First-principles data

According to PBEsol, In3SbP2As2 in Amm2 (remark: without LO-TO splitting) has a highest Γ-point phonon frequency of 291 cm⁻¹.
According to vdW-DF, LaInS2 in R-3m (remark: doubtful: it includes the strain energy of another functional's geometry) has an E_f of -1.5 eV/atom.